Calculated properties

| Formula | Symmetry | System | Theory | Remark | Result | expt. |
|---|---|---|---|---|---|---|
| Ta2Mo13 | P-1, #2 | neutral Ta-on-Mo antisite defect (site 1 of 7), 30-atom supercell, Mo-rich conditions | GGA-PBEsol | - | formation enthalpy 0.00 eV | - |
| Mg3PtAl3Ge2 | P-62m, #189 | - | optB88-vdW | doubtful: it includes the strain energy of another functional's geometry | E_f -0.45 eV atom⁻¹ | - |
| AgInTiS3 | Cmcm | (010) surface, 15.1 Å film | r²SCAN | - | CBM depth below vacuum 4.37 eV | - |
| tetragonal SrHfO3 | I4/mcm | Y substituting for Hf, 1 in 6 | HSE06 | - | net spin magnetization integrated over the cell 1 μB | - |
| Ti3MnRh2 | P4/mmm, #123 | neutral Ti-on-Mn antisite defect, 24-atom cell, μi = μi(pure element) | LDA | doubtful: it includes the strain energy of another functional's geometry | formation enthalpy 0.74 eV | - |
| TiSi6C7 | Imm2, #44 | substitutional Ge on the Si site (site 1 of 3), x_Ge = 3.33% | LDA | - | calculated largest spacing between adjacent energy levels near the Fermi level 1.188 eV; calculated E_LUMO − E_HOMO 1.188 eV | - |
| HfZr5N3 | Cmmm, #65 | neutral Zr vacancy (site 4 of 4), periodic cell with 36 atoms | HSE12s | - | density of electronic states g(E) within roughly 0.4 eV on either side of the Fermi level 0.450 states/eV per atom | - |
| Sc3Ru2Cu | P4/mmm, #123 | (1 1 0) facet, 9.1-Å-thick slab | vdW-DF-C09 | doubtful | density of electronic states g(E) within roughly 0.2 eV on either side of the Fermi level 0.692 states/eV per atom | - |
| MnSn2O2Cl2 | - | Te substituting for Cl in a sheet, 1 in 10 | r²SCAN+rVV10 | not the ground state | IP 4.99 eV | - |
| Pb3SSe2 | P21/m | neutral Se vacancy (site 1 of 2), 24-atom cell, from the pure elements | HSE06 | doubtful: it includes the strain energy of another functional's geometry | formation enthalpy 2.45 eV | - |
| IrIn6Se2S | P1, #1 | substitutional Br on the Se site (5-fold site), 1 of 6 replaced | r²SCAN | - | substitution energy E_sub -0.63 eV | - |
| Cu6MoO8 | Pm-3, #200 | substitutional As on the O site, 1 of 16 replaced | r²SCAN | doubtful: the cells may be in different spin or electronic states, so their differences needn't come from the stated change | density of electronic states g(E) within roughly 0.4 eV on either side of the Fermi level 0.364 states/eV per atom; spin polarization ratio near the Fermi energy -15.12 %; net spin magnetization integrated over the cell 2.928 μB | - |
| Nb5WC3 | P3m1, #156 | substitutional Zr on the W site, 1 of 4 replaced | HSE06 | - | density of electronic states g(E) within roughly 0.4 eV on either side of the Fermi level 0.293 states/eV per atom | - |
| Cu2Sb-type MnAlGe | P4/nmm, #129 | substitutional Si on the Al site, 1 of 8 replaced | PET-OMat-S (machine-learned potential) | - | substitution energy E_sub 0.51 eV | - |
| HfTiCu3 | P4/nmm | (100) surface, 4.8 Å film | GGA-PBEsol | - | calculated energy gap 0.00 eV | - |
| Zr3Ag3S8 | R-3m, #166 | substitutional In on the Ag site (6-fold site), 1 of 6 replaced | r²SCAN | - | a-axis length 7.602 Å; c-axis lattice parameter 18.93 Å; average distance from the impurity site to the 6 nearest atoms 2.619 Å; relative change in mean atomic volume 1.069 % | - |
| YAlCO | R-3m, #166 | substitutional N on the C site, 1 of 8 replaced | r²SCAN | - | a-axis length 3.438 Å; c-axis lattice parameter 30.94 Å; average distance from the impurity site to the 3 nearest atoms 2.067 Å; relative change in mean atomic volume -1.232 % | - |
| SrAg3Ga2 | C2/m, #12 | (1 1 0) facet, 12.4-Å-thick slab | HSE12s | - | calculated energy gap 0.00 eV | - |
| NaAgIn2Te4 | I-42m, #121 | (1 0 0) facet, 6.4-Å-thick slab | GGA-PBEsol | - | IP 4.53 eV | - |
| PtAu4Cu5 | P4/mmm, #123 | (1 0 1) facet, 11.0-Å-thick slab | r²SCAN | - | calculated energy gap 0.00 eV | - |
| InGa5TeSeS4 | Cm, #8 | - | PBEsol+D3(BJ) | doubtful: it includes the strain energy of another functional's geometry | enthalpy of mixing ΔH_mix from the Cm end members InGa5TeSe5 and InGa5TeS5 -2.328 meV/atom | - |
| WMo4S10 | Cm, #8 | - | PET-OMat-S+D3(BJ) (machine-learned potential) | - | cell volume per atom 17.5 Å^3/atom | - |
| D022 VPd3 | - | - | r²SCAN | not the ground state | total magnetic moment per atom 0.27 Bohr magnetons per atom | - |
| Ta3V5Mo4Os4 | P-43m | - | OFR2 | doubtful: it includes the strain energy of another functional's geometry | enthalpy of mixing ΔH_mix from the Fm-3m end members Ta2MoOs and V2MoOs 42.11 meV/atom | - |
| Ni5GaBi | P4/mmm, #123 | substitutional In on the Bi site, 1 of 4 replaced | GGA-PBEsol | - | density of electronic states g(E) within roughly 0.4 eV on either side of the Fermi level 0.882 states/eV per atom | - |
| In5AlAs2Sb4 | P1, #1 | neutral Sb vacancy (site 4 of 4), 36-atom cell, μi = μi(pure element) | r²SCAN+D3(BJ) | doubtful | formation enthalpy 3.01 eV | - |
| YIrSi | Pnma | (010) surface, 8.4 Å film | HSEsol | - | density of electronic states g(E) within roughly 0.2 eV on either side of the Fermi level 0.402 states/eV per atom | - |
| CaTaNO2 | Pmc21, #26 | - | MN12-SX | - | calculated energy gap 2.72 eV | CaTaNO2 (perovskite, Pnma): band gap = 2.4 eV |
| YTl2GaI6 | R3, #146 | neutral Ga-on-Tl antisite defect (site 1 of 2), 30-atom cell, μi = μi(pure element) | SevenNet-l3i5 (machine-learned potential) | - | formation enthalpy 0.78 eV | - |
| K3NaZn2Sn2 | Pm, #6 | neutral H at an interstitial site, 32-atom cell, μi = μi(pure element) | GGA-PBEsol | - | formation enthalpy 0.30 eV | - |
| KCrO2 | P63/mmc, #194 | (11-20) facet, 7.6-Å-thick slab | r²SCAN+rVV10 | not the ground state; doubtful: it includes the strain energy of another functional's geometry | specific surface energy 1.43 J m⁻² | - |
| Zr2N2O | I4/mmm | neutral Zr interstitial, 25-atom cell | r²SCAN+D3(BJ)-ATM | doubtful: the moment doesn't fit the electron count, so bands are partly filled on this k-mesh | net spin magnetization integrated over the cell 1.39 μB; maximum atom-resolved spin moment 0.413 μB | - |